Computed values

HI on am-SiO2 with a surface OH concentration of 4.1×10¹⁴ cm⁻², undissociated, 0.69 molecules/nm²
functional: ωB97M-V//r2SCAN+rVV10
remark: the same calculation in r2SCAN+rVV10 missed its lab check; one small patch, and a learned potential made the glass; the surface is metastable, as it has a lower form
energy of adsorption, negative when adsorption is favorable: -0.39 eV

SiMe3(OH) adsorbed on fluorinated α-Al2O3(0001), with 15.3 bridging F per nm², undissociated, 0.73 molecules/nm²
functional: r2SCAN+rVV10
remark: not checked against measurements
energy of adsorption, negative when adsorption is favorable: -0.37 eV

adsorbed CO on Si(111):Cl with every surface Si site bearing one Cl, undissociated, 0.87 molecules/nm²
functional: HSE06-D3//r2SCAN+rVV10
remark: not checked against measurements
energy of adsorption, negative when adsorption is favorable: -0.10 eV